First-principles data

Ag2Au5Zn [I4/mmm, No. 139] by DFT-r2SCAN => mean Bader basin volume (Ag) 15.8 Å³, mean Bader basin volume (Au) 18.6 Å³, mean Bader basin volume (Zn) 11.5 Å³
Sc2NiIr3Si4 [P-4m2, No. 115] by DFT-r2SCAN => mean Bader basin volume (Sc) 11.0 Å³, mean Bader basin volume (Ni) 13.0 Å³, mean Bader basin volume (Ir) 25.4 Å³, mean Bader basin volume (Si) 10.5 Å³
MgV2O2(BO3) [Pbam, No. 55] by r2SCAN+U => mean Bader basin volume (Mg) 4.6 Å³, mean Bader basin volume (V) 8.7 Å³, mean Bader basin volume (B) 1.5 Å³, mean Bader basin volume (O) 12.7 Å³
Eu3TaAs3O [Pnma, No. 62] by r2SCAN+rVV10 => mean Bader basin volume (Eu) 20.8 Å³, mean Bader basin volume (Ta) 17.5 Å³, mean Bader basin volume (As) 36.1 Å³, mean Bader basin volume (O) 15.4 Å³
Ta5FeRu6 [Immm, No. 71] by DFT-r2SCAN => mean Bader basin volume (Ta) 13.1 Å³, mean Bader basin volume (Fe) 12.2 Å³, mean Bader basin volume (Ru) 17.8 Å³
LaCu [Pnma] by DFT-r2SCAN => mean Bader basin volume (La) 26.3 Å³, mean Bader basin volume (Cu) 22.9 Å³
La2Ru2Ga3 [P-1, No. 2] by DFT-r2SCAN => mean Bader basin volume (La) 22.5 Å³, mean Bader basin volume (Ru) 21.8 Å³, mean Bader basin volume (Ga) 18.1 Å³
Ca3Ir4Ge4 [I-43m, No. 217] by DFT-r2SCAN => mean Bader basin volume (Ca) 14.3 Å³, mean Bader basin volume (Ir) 24.5 Å³, mean Bader basin volume (Ge) 19.2 Å³
BaRuF6 [P-1] by DFT-r2SCAN => mean Bader basin volume (Ba) 23.0 Å³, mean Bader basin volume (Ru) 10.4 Å³, mean Bader basin volume (F) 13.4 Å³
Sr3Zn2Al3 [Cmcm, No. 63] by DFT-r2SCAN => mean Bader basin volume (Sr) 22.2 Å³, mean Bader basin volume (Zn) 28.9 Å³, mean Bader basin volume (Al) 30.0 Å³
BaMg2AgSi [I4mm, No. 107] by DFT-r2SCAN => mean Bader basin volume (Ba) 28.1 Å³, mean Bader basin volume (Mg) 8.9 Å³, mean Bader basin volume (Ag) 39.3 Å³, mean Bader basin volume (Si) 41.1 Å³
AgTaO3 (silver tantalate) [R-3c, No. 167] by DFT-r2SCAN => mean Bader basin volume (Ag) 16.4 Å³, mean Bader basin volume (Ta) 8.8 Å³, mean Bader basin volume (O) 11.8 Å³
Hf3V8In [R3m, No. 160] by DFT-r2SCAN => mean Bader basin volume (Hf) 16.4 Å³, mean Bader basin volume (V) 15.8 Å³, mean Bader basin volume (In) 23.4 Å³
Cs2NaPbBr5 [Cmc21] by r2SCAN+rVV10 => mean Bader basin volume (Cs) 38.3 Å³, mean Bader basin volume (Na) 10.6 Å³, mean Bader basin volume (Pb) 26.2 Å³, mean Bader basin volume (Br) 43.8 Å³
Cu3MgFe2O8 [R-3m, No. 166] by r2SCAN+U => mean Bader basin volume (Cu) 7.9 Å³, mean Bader basin volume (Mg) 4.4 Å³, mean Bader basin volume (Fe) 9.4 Å³, mean Bader basin volume (O) 12.0 Å³
C10H6Cl4O2P2 [P21, No. 4] by r2SCAN+rVV10 => mean Bader basin volume (C) 11.3 Å³, mean Bader basin volume (H) 6.1 Å³, mean Bader basin volume (P) 5.2 Å³, mean Bader basin volume (O) 18.2 Å³, mean Bader basin volume (Cl) 31.4 Å³
Sc2IrGa [Fm-3m] by DFT-r2SCAN => mean Bader basin volume (Sc) 10.5 Å³, mean Bader basin volume (Ir) 28.8 Å³, mean Bader basin volume (Ga) 20.3 Å³
LuScNi4 [F-43m, No. 216] by DFT-r2SCAN => mean Bader basin volume (Lu) 13.9 Å³, mean Bader basin volume (Sc) 10.8 Å³, mean Bader basin volume (Ni) 14.6 Å³
SrTiRuO6 [P2, No. 3] by DFT-r2SCAN => mean Bader basin volume (Sr) 17.6 Å³, mean Bader basin volume (Ti) 6.9 Å³, mean Bader basin volume (Ru) 9.4 Å³, mean Bader basin volume (O) 14.8 Å³
TiSbSe4 [C2/m, No. 12] by r2SCAN+rVV10 => mean Bader basin volume (Ti) 9.8 Å³, mean Bader basin volume (Sb) 18.9 Å³, mean Bader basin volume (Se) 30.0 Å³
Cs3(BF4)F2 [Cmc21, No. 36] by DFT-r2SCAN => mean Bader basin volume (Cs) 38.4 Å³, mean Bader basin volume (B) 1.0 Å³, mean Bader basin volume (F) 18.1 Å³
NaCuSe2 [Pnnm, No. 58] by DFT-r2SCAN => mean Bader basin volume (Na) 9.7 Å³, mean Bader basin volume (Cu) 13.9 Å³, mean Bader basin volume (Se) 33.4 Å³
ScTiBe2Si2 [P-3m1, No. 164] by DFT-r2SCAN => mean Bader basin volume (Sc) 11.1 Å³, mean Bader basin volume (Ti) 10.5 Å³, mean Bader basin volume (Be) 3.5 Å³, mean Bader basin volume (Si) 26.9 Å³
C5H10N2O7P2 [P-1, No. 2] by r2SCAN+rVV10 => mean Bader basin volume (C) 8.9 Å³, mean Bader basin volume (H) 3.5 Å³, mean Bader basin volume (P) 3.5 Å³, mean Bader basin volume (O) 17.1 Å³, mean Bader basin volume (N) 11.8 Å³